When Co5Cu3Al2 (Pm) is calculated with LDA (remark: doubtful: it includes the strain energy of another functional's geometry), the mixing enthalpy with respect to R-3m Cu₄Al and R-3m Co₄Al is 83.06 meV per atom.